Simulation summary

GW (G0W0@r²SCAN) run on PbTiO3 (space group Imma) finished: calculated E_g (direct) = 2.477 eV